Simulation summary

With HSE06//r2SCAN+rVV10, we obtain for bare diamond(100), with symmetric dimers (2×1) (1.01 nm² cell) (remark: r2SCAN+rVV10's magnetism here may be an artefact) a highest occupied level of the slab (relative to vacuum) of -6.35 eV and a lowest unoccupied level of the slab (relative to vacuum) of -3.80 eV.
Calculations on the gas-phase dissociation C5Me5H → C10H15 (SMILES [CH2]C1=C(C)C(C)C(C)=C1C) + H (parent molecule: pentamethylcyclopentadiene) with r2SCAN-D4//ωB97X-D3(BJ) (remark: not checked against measurements) yield a bond dissociation energy at 0 K of 3.34 eV.
With RPBE//r2SCAN+rVV10, we obtain for the removal of one surface atom as SiH(g) on H-covered Si(111) at 5.2 H atoms/nm², starting from the clean (2×2) reconstruction with adatoms and rest atoms (1.53 nm² cell) (remark: not checked against measurements; a rebuilt layer, which a real surface needn't reach; an upper bound) a removal energy (at the easiest site found, with any ligands taken from the surface) of 4.47 eV.
With DD-r2SCAN, we obtain for the (H_i + Mg_Al) complex in w-AlN (in its lowest form at each charge) (remark: not checked against measurements) a transition level above valence band (+1/0) of 0.59 eV, a pressure coefficient of the transition level's height above the valence band (+1/0) of -5 meV/GPa and a pressure coefficient of the transition level's depth below the conduction band (+1/0) of 49 meV/GPa.